{"formula": "Pd5Ni", "sg": "P4/mmm", "case": "(110) surface, 5.8 Å film", "xc": "DFT-PBEsol", "net magnetic moment μ [μB/atom]": 0.40}
{"formula": "scheelite-type HoVO4", "xc": "MVS", "net magnetic moment μ [μB/atom]": 0.67}